Computed values

When the initial uptake of bis(cyclopentadienyl)dihydridomolybdenum after the inhibitor aniline (100 Pa; a layer with a one-molecule gap in each cell wherever it stays) on bare Mo(110) versus amorphous Si3N4 with 4.3 NH2 and 4.3 NH per nm² (precursor at 10 Pa) is calculated with transition-state theory on optB88-vdW//r2SCAN+rVV10 (no better than guessing on published processes) (remark: r2SCAN+rVV10 missed its lab check on sticking probabilities; first steps on ideal surfaces, not a film's selectivity; one patch of a glass that a learned potential made; the slab has a lower form; this approach missed its lab check on selectivity; uptake on Mo(110) may be too high), the log10 of the Mo(110)/Si3N4 uptake rate ratio at 150 °C is 18.5, the log10 of the Mo(110)/Si3N4 uptake rate ratio at 250 °C is 16.1 and the log10 of the Mo(110)/Si3N4 uptake rate ratio at 350 °C is 14.3.
When gaseous OsBr4⁻ (anion of: osmium tetrabromide) is calculated with ωB97M-V//ωB97X-D3(BJ), the spin multiplicity of the ground state is 4.
We ran r²SCAN on an O atom (bonded to 1 Ga and 3 Zn; 3.40 Å from the defect) at an O vacancy holding one H (charge +1; as H on metal; the missing O was bonded to 2 In and 1 Zn; nearest metals Zn at 2.1 Å, In at 2.1 Å, In at 2.1 Å, Ga at 3.0 Å and Zn at 3.5 Å) in amorphous InGaZnO4 (cooled at 3 K/ps) (remark: not checked against measurements; a learned potential made the glass; without the cell's charged background, about 0.2 eV higher per unit of positive charge; with the core hole its sign may differ) and found that its O 1s BE shift (initial state only) vs. mean O BE of the defect-free film is 0.33 eV and its initial-state O 1s core-level binding energy shift relative to the same atom in the defect-free structure is 0.03 eV.
When adsorbed CH2CNHC on Rh(111) is calculated with r2SCAN+rVV10//rev-vdW-DF2 (remark: the same calculation in rev-vdW-DF2 missed its lab check; the slab's lower magnetic state isn't used), the formation energy taking CH4(g), NH3(g) and H2(g) as reference states is 4.01 eV.
We ran rev-vdW-DF2 on the band of the torsion of OH bonded to Si (one mode per cell) at the reacting site after the step O-H* + HfCl4 → O-HfCl3* + HCl on α-cristobalite SiO2(101) with 4.9 single silanols per nm² (1.6 nm² cell) (remark: not checked against measurements; the product may have lower forms) and found that its per-cell infrared absorption intensity for light polarized normal to the surface is 2.9 km/mol.
We ran harmonic transition-state theory on RPBE//rev-vdW-DF2 on the reaction CH2CO* → CH2* + CO* on Ru(10-11) (remark: the saddle is mainly another motion than the bond's breaking) and found that its base-10 logarithm of the forward reaction rate constant in s⁻¹ at 200 °C is 6.9, its base-10 logarithm of the forward reaction rate constant in s⁻¹ at 300 °C is 8.1, its base-10 logarithm of the forward reaction rate constant in s⁻¹ at 400 °C is 9.0, its log10 of the reverse reaction rate per site in s⁻¹ at unit coverages and 300 °C is 0.0 and its log10 of the reaction probability per incident gas molecule at 300 °C is 0.0.
We ran HSE on YMgAg (space group P-62m) (r2SCAN structure) and found that its areal ballistic conductance for transport normal to the (0001) plane is 0.656 ×10¹⁵ S/m², its areal ballistic conductance for transport normal to the (10-10) plane is 0.378 ×10¹⁵ S/m², its areal ballistic conductance for transport normal to the (11-20) plane is 0.380 ×10¹⁵ S/m² and its areal ballistic conductance for transport normal to the (10-11) plane is 0.647 ×10¹⁵ S/m².
We ran PBEsol + non-self-consistent spin-orbit coupling on rescaled r2SCAN geometries on a free-standing 1.12 nm thick (100) film of PtSi (space group Pnma) (16 atomic layers, both faces Si-terminated and cut 0.96 Å above the next Pt layer, 300 K, current along [010]) (remark: not checked against measurements) and found that its width-normalized ballistic conductance at ΔEF = -0.2 eV is 7.02 G₀/nm, its width-normalized ballistic conductance at ΔEF = -0.1 eV is 6.25 G₀/nm, its width-normalized ballistic conductance at ΔEF = +0.1 eV is 5.90 G₀/nm and its width-normalized ballistic conductance at ΔEF = +0.2 eV is 5.32 G₀/nm.
When the reaction O-H* + MoO2Cl2 → O-MoO2Cl* + HCl at a full inhibitor layer of methanesulfonic acid (bound by MeSO3H + OH* → CH3SO3* + H2O; 3.6 per nm²) on a-Al2O3 slab with 7.2 surface OH per nm² (1.11 nm² cell) is calculated with r2SCAN+rVV10 (remark: one patch of a glass that a learned potential made; the slab has a lower form), the atoms-in-molecules (AIM) charge of the reacting O atom at the transition state is -1.48 e, the atoms-in-molecules (AIM) charge of the reacting H atom at the transition state is 0.48 e, the atoms-in-molecules (AIM) charge of the reacting Mo atom at the transition state is 2.62 e and the atoms-in-molecules (AIM) charge of the reacting Cl atom at the transition state is -0.50 e.
We ran optB88-vdW//rev-vdW-DF2 on the balanced reaction Mo(CH2CHCH2)4(g) + 8 O3(g) ⟶ Mo(s) + 10 H2(g) + 12 CO2(g) (remark: this method missed its lab check, putting depositions too far uphill) and found that its electronic energy of reaction is -58.92 eV, its thermodynamic driving force as ΔG of reaction at 200 °C, each gas at 1 bar is -68.31 eV, its thermodynamic driving force as ΔG of reaction at 300 °C, each gas at 1 bar is -69.97 eV and its thermodynamic driving force as ΔG of reaction at 400 °C, each gas at 1 bar is -71.63 eV.
When the reaction Si-O + NH3 → Si-NH2 + H-O of one molecule with one Si-O bond in Si2N2O (amorphous) (at one 1.61 Å bond picked as typical, with the attacked Si bonded to 1 O and 3 N, and the leaving O to 2 Si at an angle of 163° to the bond) is calculated with r2SCAN+rVV10 (remark: this method missed its lab check on reaction energies; a learned potential made the glass; other bonds change too), the ΔrG at 25 °C and gas partial pressures of 1 bar each is 1.66 eV, the ΔrG at 400 °C and gas partial pressures of 1 bar each is 2.33 eV and the ΔrG at 900 °C and gas partial pressures of 1 bar each is 3.19 eV.
We ran r2SCAN+rVV10 on the 4-cation-layer rutile (P42/mnm) TiO2(110) slab in vacuum (2×1 cell, with 4 HF taken up on each face per 38 Å² cell) (remark: not checked against measurements; these methods wrongly put other TiO2 phases below rutile) and found that its total energy referenced to the bulk P42/mnm rutile phase and isolated HF molecules (T = 0 K) is -272.8 meV per cation.
When a Si atom (in SiH; bonded to H, and to 3 Ir of the surface) of reacted SiH2 (split into SiH (on Ir) and H (on Ir)) on adsorbate-free Ir (111) facet (coverage 0.98 per nm²) is calculated with PBEsol ΔSCF on r2SCAN+rVV10 geometries (remark: not checked against measurements; other products may be lower), the Si 2p3/2 CLS relative to Si coordinated to 2 H in an isolated SiH2 molecule, with the pre-adsorption surface work function added is -3.17 eV.
We ran HSE06 on r2SCAN geometries on a Ga atom (bonded to 6 O at 1.90 to 2.09 Å) (the lower in coupling of 2 such) in a-Ga2O3 (defect-free, quenched sample 1) (remark: such values missed their lab check; a learned potential made the glass) and found that its nuclear quadrupole coupling constant C_Q of ⁷¹Ga is 8.2 MHz.
We ran r2SCAN+rVV10 on an unsupported 6-cation-layer HfO2 (001) slab cleaved from the tetragonal P42/nmc phase (indexed on a 3.6 × 3.6 × 5.2 Å cell, with 1 × (O replaced by 2 Cl) on each face per 25 Å² cell) (remark: not checked against measurements) and found that its ΔE_bulk of the parent phase relative to the m-phase (P21/c) is 127.8 meV per cation.
When the gas-phase dissociative ionization e⁻ + BH2(OtBu) → BH(OtBu) + H⁺ + 2 e⁻ is calculated with B2GP-PLYP-D3(BJ)//ωB97X-D3(BJ) (remark: not checked against measurements), the thermochemical reaction threshold ΔE(0 K) is 17.89 eV.
We ran r2SCAN+rVV10 on the reaction MoCl4* + H2 → MoHCl3* + HCl on Cu2O(100) with 5.6 bridging OH per nm² (a model of copper's native oxide), carrying the product of O-H* + MoCl5 → O-MoCl4* + HCl (1.43 nm² cell) and found that its atoms-in-molecules (AIM) charge of the reacting Mo atom at the transition state is 1.90 e and its atoms-in-molecules (AIM) charge of the reacting Cl atom at the transition state is -0.52 e.
We ran PBE0-D3(BJ)//ωB97X-D3(BJ) on the gas-phase ion-pair formation e⁻ + Al(acac)3 → Al(acac)2⁺ + acac⁻ + e⁻ (acac: acetylacetonato) (remark: not checked against measurements) and found that its thermochemical reaction threshold ΔE(0 K) is 6.23 eV.
When gaseous Nb(O)Me2 (name: dimethyloxoniobium) is calculated with ωB97M-V//ωB97X-D3(BJ) (remark: not checked against measurements; a ground state's spin is unsure), the electron affinity E(optimized neutral) − E(optimized anion) is 1.04 eV and the vertical detachment energy of the anion is 1.48 eV.
We ran r2SCAN ΔSCF on an O atom (neighbours Ga at 1.82 Å (which has 4 O), Ga at 1.87 Å (4 O), In at 2.15 Å (5 O)) in amorphous phase of In-Ga-Zn-O with 1:3:2 cation stoichiometry (defect-free, quenched sample 7) (remark: not checked against measurements; a learned potential made the glass) and found that its O 1s BE shift vs. mean O BE of the defect-free film is 0.13 eV.
When an O atom (bonded to 1 In and 2 Ga; 2.91 Å from the defect) at an O vacancy holding two H (charge 0; as two H on metals; the missing O was bonded to 2 In and 1 Ga; nearest metals Ga at 1.9 Å, In at 2.1 Å, In at 2.2 Å, Ga at 3.6 Å and In at 3.7 Å) in amorphous In-Ga oxide (In:Ga = 1:1) is calculated with LAK on r2SCAN geometries (remark: such values missed their lab check; a learned potential made the glass), the ¹⁷O quadrupole coupling C_Q (eQV_zz/h) is 2.63 MHz.
We ran r2SCAN+rVV10 on a shorted capacitor of polar (Pca21) Hf0.5Zr0.5O2 (111) between N-ended WN(0001) electrodes (6 cation planes thick, ordered alloy, NiAs-type WN strained to fit the film, abrupt single-domain model, polarization counted from cubic fluorite, at the interface that the polarization points away from) (remark: not checked against measurements; an electrode reconstructed) and found that its interfacial separation (outermost film cations to first electrode plane) is 3.51 angstrom, its rumpling of the electrode's first atomic plane is 0.33 angstrom, its Bader charge summed over the near half of the electrode, per interface area is 0.45 e/nm², its mean O Bader charge (outermost O sites of the film) is -1.27 e and its maximum vertical offset Δz of the film's O from its outermost cations (positive toward the electrode) is 1.13 angstrom.
We ran HSE06 (partly with r2SCAN force constants) + T-matrix and Boltzmann transport on a Sn_Ge center in zinc blende GeSi (space group F-43m) (ordered model, neutral, 1e20 defects/cm³) (remark: the same calculation in r2SCAN missed its lab check; the real, disordered material conducts heat much less well) and found that its lattice thermal conductivity κL at 300 K for a boundary mean free path of 20 nm is 8.99 W/m-K, its lattice thermal conductivity κL at 300 K for a boundary mean free path of 100 nm is 20.3 W/m-K and its lattice thermal conductivity κL at 300 K for a boundary mean free path of 1000 nm is 40.8 W/m-K.
When the etch step HCl(g) → Cl (on 2 Zr) + H (on 1 O) (HCl splitting its H-Cl bond, starting over Zr and O) on bare (001) surface of monoclinic ZrO2 (1.07 nm² cell) is calculated with r2SCAN+rVV10 (remark: not checked against measurements; no saddle was found; the surface is metastable, as it has a lower form), the activation energy relative to the start of the reaction path is 0.00 eV.